DFT results

α-cristobalite SiO2(101) surface with 4.9 single silanol groups per nm², N atom (in a molecule with no bond to the surface; bonded to B and 2 C; accepting an H bond from O; one of 3 alike) of intact adsorbed B(NMe2)3, adsorbate coverage of 0.61 per nm²
functional: HSE06 ΔSCF on r2SCAN+rVV10 geometries
remark: its lab check passed, but had no case like this
E_B(N 1s) (adsorbate-free surface E_vac = 0, calibrated to one experimental line): 404.54 eV

clean β-Si3N4(0001) surface, surface N atom (bonded to 2 Si, and to C and Mg of the adsorbate; 0.5 Å below the adsorbate-free surface's top heavy atom) beside reacted MgCp2 (split into C5H5Mg (on N and Si) and C5H5 (on Si)), adsorbate coverage of 0.67 per nm²
functional: PBEsol ΔSCF on r2SCAN+rVV10 geometries
remark: its lab check passed, but had no case like this; the surface is metastable, as it has a lower form; other products may be lower
E_B(N 1s) (adsorbate-free surface E_vac = 0, calibrated to one experimental line): 403.72 eV
binding energy offset of the nitrogen 1s photoemission peak from the substrate's own peak: 0.91 eV